Simulation summary

crystal	space group	case	expt.	functional	result
SrTcO3	Pnma	-	-	DFT (r2SCAN)	volume 12.4 Å³ per atom
Co2As2O7	P-31m	-	-	PBE+U	largest atomic moment 2.59 μB; magnetisation 0.00 T; lead of parallel spins over the best other order -9 meV per magnetic atom
TiNi<sub>2</sub>ZnSb<sub>2</sub>	P-4m2, #115	-	-	DFT (PBE)	density 7.45 g/cm³; energy above competing phases -63 meV/atom; cohesive energy 3.97 eV/atom; states at Fermi level 0.08 per eV per atom
Tl2HfO3	Pnma	-	-	DFT (r2SCAN)	net magnetic moment 0.00 μB per atom
MnMoF<sub>6</sub>	R-3, #148	-	-	DFT (r2SCAN)	density 3.91 g/cm³; cohesive energy 4.55 eV/atom
Rh2CoGa	Fm-3m	-	-	DFT (PBE)	formation energy -0.29 eV per atom
Na<sub>2</sub>Fe<sub>2</sub>OSe<sub>2</sub>	I4/mmm, #139	-	-	DFT (r2SCAN)	formation energy -1.05 eV per atom
CsK<sub>2</sub>Sb	Fm-3m, #225	-	-	r2SCAN+rVV10	shear modulus 11 GPa; Young's modulus 27 GPa
Zn<sub>2</sub>Mo<sub>3</sub>O<sub>8</sub>	P3m1, #156	-	-	r2SCAN+U	net magnetic moment 0.00 μB per atom
RhIr<sub>3</sub>S<sub>6</sub>	R3, #146	compare: mixture	-	RPBE	volume in RPBE 16.92 Å³ per atom; formation energy in RPBE -0.299 eV per atom
Na<sub>2</sub>Mn<sub>4</sub>CdP<sub>4</sub>	Pmm2, #25	-	-	DFT (r2SCAN)	net magnetic moment 0.00 μB per atom
Cr<sub>2</sub>N	P-31m, #162	-	formation enthalpy = -0.441 eV/atom (298 K)	DFT (r2SCAN)	formation energy -0.41 eV per atom
Fe<sub>2</sub>SeS<sub>3</sub>	Pc, #7	-	-	hybrid DFT (HSE06)	calculated band gap 1.91 eV
CuCrO<sub>2</sub>	P6<sub>3</sub>/mmc, #194	-	CuCrO2 (R-3m): band gap = 3.2 eV	hybrid DFT (HSE06)	calculated band gap 3.37 eV
CoIr<sub>2</sub>Zn	P-6m2, #187	-	-	DFT (PBEsol)	volume 13.1 Å³ per atom
LaSc(BO<sub>3</sub>)<sub>2</sub>	R-3, #148	-	-	r2SCAN+U	density 4.24 g/cm³; energy above competing phases 16 meV/atom